Calculated properties

1. CsCuS (space group Pnma): r2SCAN+rVV10 closest Cu–S contact distance 2.14 angstrom, closest Cs–S contact distance 3.48 angstrom
2. RaSbO2At (space group Cmcm): r2SCAN+SOC r2SCAN+SOC band gap 2.15 eV
3. lanthanum hexaboride (space group Pm-3m): r2SCAN 450 nm reflectance 26 %, 550 nm reflectance 24 %, 633 nm reflectance 10 %, 650 nm reflectance 7 %
4. VWRuPt (space group Pmmm): r2SCAN density of states at the Fermi level 0.69 per eV per atom
5. Ba2Hg (space group I4/mmm): r2SCAN+rVV10 EFG Vzz (Ba) 0.78 ×10²¹ V/m², EFG asymmetry (Ba) 0.00, magnitude of CQ(Ba) 4.45 MHz, maximum barium nuclear quadrupole resonance (NQR) frequency 2.22 MHz
6. SrAlSnH (space group P3m1): r2SCAN shifted to the HSE06 gap ordinary index no at 589 nm (E ⊥ c) 5.18, nc(589 nm) 3.92
7. V15Pt (space group Pm-3m): r2SCAN shortest V–V distance 2.54 angstrom, closest V–Pt contact distance 2.64 angstrom
8. ZnInAlTe2Se2 (space group C2): HSE06 computed direct gap Eg^dir 1.88 eV, computed band gap with SOC 1.74 eV, computed smallest same-k valence-to-conduction gap with SOC 1.74 eV
9. CaCrSi2O6 (space group C2/c): r2SCAN+U mean net atomic charge of Ca from Bader analysis 1.64 e, mean net atomic charge of Cr from Bader analysis 1.54 e, mean net atomic charge of Si from Bader analysis 3.32 e, mean net atomic charge of O from Bader analysis -1.64 e
10. KCuFe(PO4)2 (space group P21/c): r2SCAN+U closest P–O contact distance 1.51 angstrom, closest Cu–O contact distance 1.92 angstrom, closest Fe–O contact distance 1.95 angstrom, closest K–O contact distance 2.77 angstrom
11. Zr2Ni3Ga (space group P63/mmc): r2SCAN EFG Vzz (Zr) 0.68 ×10²¹ V/m², EFG asymmetry (Zr) 0.00, magnitude of CQ(Zr) 2.91 MHz, maximum zirconium nuclear quadrupole resonance (NQR) frequency 0.873 MHz, EFG Vzz (Ni) 0.73 ×10²¹ V/m², EFG asymmetry (Ni) 0.79
12. YSiO (space group R-3m): r2SCAN G 70.4 GPa, Young's modulus of elasticity 175 GPa, lateral contraction ratio ν 0.24, D_calc 4.28 g/cm³, incompressibility K 113 GPa, universal elastic anisotropy index 0.13
13. C9H9ClCuN5 (space group P-1): r2SCAN+rVV10 magnitude of CQ(Cl) 18.2 MHz, maximum chlorine nuclear quadrupole resonance (NQR) frequency 9.18 MHz
14. Mg5VCl12 (space group C2/m): r2SCAN+U+rVV10 maximum spin moment within an atomic sphere 2.50 μB
15. Y2CrGaC (space group P4/mmm): r2SCAN ε″ (interband, 3 eV) 13, ε″ (interband, 5 eV) 5.9
16. MnAlF5 (space group C2/c): HSE06 largest sphere-integrated Mn moment magnitude 4.21 μB [experiment: MnAlF5 (phase not stated): ordered moment = 4.05 μB (for Mn, 1.2 K)]